{"compound": "AlN(0001) with every outermost Al atom capped, 75% by NH2 and 25% by NH3", "system": "reaction N-H* + Ru(tmm)(CO)3 → N-Ru(CO)3(tmm·H)* (with one of the surface's NH2 pulled off it and onto the Ru in the product's settled form, so that the unit has no bond to the surface; Ru(tmm)(CO)3 = tricarbonyl(trimethylenemethane)ruthenium), at a gas pressure of 10 Pa, in a 1.00 nm² simulation cell", "method": "transition-state theory on rev-vdW-DF2//r2SCAN+rVV10", "remark": "this method missed its lab check on sticking probabilities; a lower path may exist; other bonds change too; the polar slab has an unscreened field; with estimated vibrations", "log10 k_fwd (k_fwd in s⁻¹, adsorbed reactant) at 250 °C": -9.1}
{"compound": "H-covered AlN(0001)", "system": "neutral In atom on Al's site, H on three top atoms in four, 1.00 nm² cell", "method": "HSE06-D3(BJ)//r2SCAN+rVV10", "remark": "r2SCAN+rVV10 missed its lab check; includes a rearrangement of the surface", "segregation energy from the fifth atomic layer to the top atomic layer (a covered site) (negative if favourable) [eV]": -1.23, "segregation energy from the fifth atomic layer to the top atomic layer (a threefold site) (negative if favourable) [eV]": -0.62, "segregation energy from the fifth atomic layer to the third atomic layer (negative if favourable) [eV]": 0.06}
{"compound": "silicon–chlorine neutral-atom pair in isolation", "system": "collision treated classically, repulsive wall only, lowest state found, as a function of relative translational energy", "method": "scalar-relativistic r2SCAN", "remark": "not checked against measurements", "momentum-transport cross section for collisions at 100 eV [Å²]": 3.16, "momentum-transport cross section for collisions at 300 eV [Å²]": 1.67, "momentum-transport cross section for collisions at 1000 eV [Å²]": 0.744, "momentum-transport cross section for collisions at 3000 eV [Å²]": 0.310}
{"compound": "clean Ru(0001)", "system": "etch step XeF2(g) → F (on 3 Ru) + XeF (on 2 Ru) (XeF2 breaking its Xe-F bond), surface unit cell of 1.01 nm²", "method": "r2SCAN+rVV10", "ZPE correction to the reaction energy (separated reactants → product) [eV]": -0.01}
{"compound": "H abstraction from adsorbed SiHOC(CH3)(CHC(CH3)(O)), giving SiOC(CH3)(CHC(CH3)(O))* + H*, on Si-terminated NiSi2(111)", "method": "harmonic transition-state theory on optB88-vdW//rev-vdW-DF2", "remark": "the same calculation in rev-vdW-DF2 missed its lab check on barriers", "log10(k_f/s⁻¹) at 200 °C": 7.0, "log10(k_f/s⁻¹) at 300 °C": 8.1, "log10(k_f/s⁻¹) at 400 °C": 8.9, "log10(k_rev/s⁻¹) at 300 °C, per site at unit coverages": 9.0}
{"compound": "reaction Al(SiH3)(g) → Al(g) + SiH3(g)", "method": "CCSD(T)//ωB97X-D3(BJ)", "remark": "not checked against measurements", "bond dissociation energy D_0 [eV]": 2.42}
{"compound": "CF3CH2⁻ + CHF2⁺ ion-pair channel of gas-phase CF3CH2CHF2 under electron impact", "system": "parent molecule: 1,1,1,3,3-pentafluoropropane", "method": "PBE0-D3(BJ)//ωB97X-D3(BJ)", "remark": "not checked against measurements", "reaction threshold energy from thermochemistry at 0 K [eV]": 11.34}
{"compound": "Ru_6 cluster on monolayer WS2", "system": "most stable cluster geometry obtained, surface reaction not included", "method": "HSE06+D3(BJ)//r2SCAN+rVV10", "remark": "the same calculation in r2SCAN+rVV10 missed its lab check; its magnetic state differs between methods", "binding energy per atom relative to isolated adatoms (positive = bound) [eV]": 1.13, "binding energy per atom relative to free atoms (positive = bound) [eV]": 3.58}
{"compound": "a-InGaZnO (In:Ga:Zn = 1:3:2)", "system": "O atom (bonded to 2 Ga and 2 Zn; 2.79 Å from the defect) at an O vacancy holding two H (charge +2; as one H on metal and a hydroxyl; the missing O was bonded to 1 Ga and 3 Zn; nearest metals Ga at 1.7 Å, Zn at 2.1 Å, Zn at 2.2 Å, Zn at 2.7 Å and Ga at 3.0 Å)", "method": "LAK on r2SCAN geometries", "remark": "such values missed their lab check; a learned potential made the glass; includes a lasting rearrangement of the glass", "¹⁷O quadrupole coupling constant (C_Q) [MHz]": 2.15}
{"compound": "indium zinc oxide (amorphous, 1 In per 1 Zn)", "system": "O vacancy (charge +1; the missing O was bonded to 3 In; nearest metals In at 2.2 Å, In at 2.2 Å, In at 2.4 Å, Zn at 3.2 Å and Zn at 3.4 Å)", "method": "LAK on r2SCAN geometries", "remark": "not checked against measurements; a learned potential made the glass; it may ionize in a larger cell; this form is never the stable one in HSE06", "In, Ga and H hyperfine-induced ESR width (SD of the full spectrum about its centre) [mT]": 155.1, "rms EPR linewidth ΔB_rms (whole pattern, In, Ga and H hyperfine structure, top-contributing nucleus left out) [mT]": 96.5, "spin delocalization (participation ratio, fraction of the ~160-atom cell)": 0.083}
{"compound": "methylated amorphous SiO2 (a model of SiOCH), with 2.8 Si-CH3 and 1.4 OH per nm²", "system": "tricarbonyl(trimethylenemethane)ruthenium adsorbed on a full inhibitor layer of acetic acid (bound by AcOH + OH* → C2H3O2* + H2O; 0.7 per nm²), 1.45 nm² cell, gas at 10 Pa", "method": "transition-state theory on rev-vdW-DF2//r2SCAN+rVV10", "remark": "not checked against measurements; one patch of a glass that a learned potential made; the slab may have a lower form; with estimated vibrations", "base-10 logarithm of the equilibrium fractional coverage of the intact adsorbate at 250 °C, without reactions": -10.0}
{"compound": "Si-O bond breaking by H2O2(aq), without O-O scission, in SiO2 modeled as a Si(OH)2F-OSi(OH)3 cluster", "system": "associative pathway, 3 additional explicit waters, etchant concentration 1 mol/L", "method": "r2SCAN-D4/SMD//B3LYP-D4", "remark": "this method missed its lab check", "Gibbs free energy of activation ΔG‡ at 25 °C for the greatest climb from the reactants or any previously reached minimum [kJ/mol]": 69.8, "common logarithm of the transition-state theory (TST) rate per bond per second in 1 molar etchant at 25 °C": 0.6}